DFT results

Formula; Symmetry; Functional; Weiss temperature θ_W [K]
VRhIrGa; I-4m2; DFT-r2SCAN; 20
TiMnSi; P-62m; DFT-r2SCAN; 458